{"compound": "GeBi2Te4/PtSe2 heterobilayer", "method": "r2SCAN+rVV10 with HSE06 band edges", "remark": "this method failed a lab check: barrier for holes", "valence band lineup (PtSe2 measured from GeBi2Te4) [eV]": -0.448}
{"compound": "GeBi2Te4/SnS heterobilayer", "method": "r2SCAN+rVV10 with HSE06 band edges", "remark": "this method failed a lab check: barrier for holes", "valence band lineup (SnS measured from GeBi2Te4) [eV]": 0.118}
{"compound": "BiITe/In2Se3-tet heterobilayer", "method": "r2SCAN+rVV10 with HSE06 band edges", "remark": "this method failed a lab check: barrier for holes", "valence band lineup (In2Se3-tet measured from BiITe) [eV]": 0.229}
{"compound": "BiTeBr/In2Se3-down heterobilayer", "method": "r2SCAN+rVV10 with HSE06 band edges", "remark": "unreliable, as it has next to no gap; this method failed a lab check: barrier for holes", "valence band lineup (In2Se3-down measured from BiTeBr) [eV]": 1.408}
{"compound": "MoSe2/GeBi2Te4 heterobilayer", "method": "r2SCAN+rVV10 with HSE06 band edges", "remark": "this method failed a lab check: barrier for holes", "valence band lineup (GeBi2Te4 measured from MoSe2) [eV]": 0.298}
{"compound": "Bi2Te2S/PdS2 heterobilayer", "method": "r2SCAN+rVV10 with HSE06 band edges", "remark": "this method failed a lab check: barrier for holes", "valence band lineup (PdS2 measured from Bi2Te2S) [eV]": -0.566}
{"compound": "PtSe2/BiClTe heterobilayer", "method": "r2SCAN+rVV10 with HSE06 band edges", "remark": "this method failed a lab check: barrier for holes", "valence band lineup (BiClTe measured from PtSe2) [eV]": -0.074}
{"compound": "MoSe2/BiTeBr heterobilayer", "method": "r2SCAN+rVV10 with HSE06 band edges", "remark": "unreliable, as it has next to no gap; this method failed a lab check: barrier for holes", "valence band lineup (BiTeBr measured from MoSe2) [eV]": -1.249}
{"compound": "MgAl2Se4/SnS heterobilayer", "method": "r2SCAN+rVV10 with HSE06 band edges", "remark": "this method failed a lab check: barrier for holes", "valence band lineup (SnS measured from MgAl2Se4) [eV]": 0.348}
{"compound": "PtSeS/PbFI heterobilayer", "method": "r2SCAN+rVV10 with HSE06 band edges", "remark": "this method failed a lab check: barrier for holes", "valence band lineup (PbFI measured from PtSeS) [eV]": -0.214}
{"compound": "PdS2/PtTeS heterobilayer", "method": "r2SCAN+rVV10 with HSE06 band edges", "remark": "this method failed a lab check: barrier for holes", "valence band lineup (PtTeS measured from PdS2) [eV]": -0.062}
{"compound": "CdI2 on BiI3", "method": "r2SCAN+rVV10 with HSE06 band edges", "remark": "this method failed a lab check: barrier for holes", "valence band lineup (BiI3 measured from CdI2) [eV]": -0.124}